{"formula": "amorphous Ga-Zn mixed oxide with a molar Ga-to-Zn ratio of 1:5", "case": "H atom (neighbours Zn at 1.67 Å (which has 3 O), Zn at 1.80 Å (4 O); nearest O at 2.71 and 2.86 Å) at interstitial H (charge -1; as H on metal; nearest metals Zn at 1.7 Å, Zn at 1.8 Å, Zn at 2.9 Å, Zn at 3.0 Å and Ga at 3.1 Å)", "xc": "LAK on r²SCAN geometries", "remark": "such values missed their lab check, which had only other elements; a learned potential made the glass; usually not the lowest form at this charge", "quadrupolar coupling C_Q(²H) [MHz]": 0.058, "asymmetry parameter of the nuclear quadrupole interaction": 0.26}
{"formula": "amorphous Ga-Zn oxide (Ga:Zn = 1:1)", "case": "H atom (neighbours Ga at 1.55 Å (which has 3 O); nearest O at 2.68 and 2.71 Å) at interstitial H (charge -1; as H on metal; nearest metals Ga at 1.6 Å, Ga at 2.5 Å, Zn at 2.7 Å, Ga at 2.8 Å and Zn at 3.0 Å)", "xc": "r2SCAN", "remark": "such values missed their lab check, which had only other elements; a learned potential made the glass; usually not the lowest form at this charge; includes a lasting rearrangement of the glass", "quadrupolar coupling C_Q(²H) [MHz]": 0.078, "asymmetry parameter of the nuclear quadrupole interaction": 0.04}
{"formula": "a-InGaZnO (In:Ga:Zn = 5:1:3)", "case": "H atom (of a hydroxyl; nearest O at 0.980 and 2.00 Å; its O has Zn at 1.98 Å (which has 4 O), In at 2.23 Å (6 O)) at interstitial H (charge -1; as a hydroxyl; nearest metals Zn at 2.4 Å, Zn at 2.5 Å, In at 2.7 Å, In at 3.0 Å and Zn at 3.1 Å)", "xc": "LAK on r²SCAN geometries", "remark": "such values missed their lab check, which had only other elements; a learned potential made the glass; it may ionize in a larger cell; metals trap two of the electrons, and in HSE06 such forms are almost never as stable as charge +1", "quadrupolar coupling C_Q(²H) [MHz]": 0.249, "asymmetry parameter of the nuclear quadrupole interaction": 0.03}
{"formula": "amorphous In-Zn mixed oxide with a molar In-to-Zn ratio of 2:1", "case": "H atom (of a hydroxyl; nearest O at 0.990 and 1.83 Å; its O has In at 2.16 Å (which has 6 O), In at 2.17 Å (5 O), In at 2.33 Å (5 O)) at interstitial H (charge +1; as a hydroxyl; nearest metals In at 2.6 Å, In at 2.6 Å, In at 2.7 Å, Zn at 2.8 Å and Zn at 2.9 Å)", "xc": "r2SCAN", "remark": "such values missed their lab check, which had only other elements; a learned potential made the glass", "quadrupolar coupling C_Q(²H) [MHz]": 0.222, "asymmetry parameter of the nuclear quadrupole interaction": 0.03}
{"formula": "amorphous In-Ga mixed oxide with a molar In-to-Ga ratio of 1:2", "case": "H atom (neighbours Ga at 1.70 Å (which has 4 O), In at 2.00 Å (5 O); nearest O at 2.35 and 2.40 Å) at an O vacancy with one H 2.7 Å away (charge -1; as H on metal; the missing O was bonded to 1 In and 2 Ga; the metals nearest to the vacant site are Ga at 0.8 Å, In at 2.3 Å, Ga at 2.8 Å, Ga at 3.2 Å and Ga at 3.5 Å)", "xc": "HSE06 on r²SCAN geometries", "remark": "such values missed their lab check, which had only other elements; a learned potential made the glass; metals trap two of the electrons, and in HSE06 such forms are almost never as stable as charge +1", "quadrupolar coupling C_Q(²H) [MHz]": 0.042, "asymmetry parameter of the nuclear quadrupole interaction": 0.53}